First-principles data

Q: What does r²SCAN give for an O vacancy with added F near the interface of SiO₂ on Si₀.₅Ge₀.₅(001) strained to Si (d_int = 0.3 Å (in Si₀.₅Ge₀.₅, from interface #1)) (remark: one site in one model; a metastable level in HSE06; the same calculation in HSE06 missed its lab check)?
A: The transition level above valence band of Si0.5Ge0.5 (+1/0) is 0.22 eV and the transition level above valence band of Si0.5Ge0.5 (0/-1) is 0.14 eV.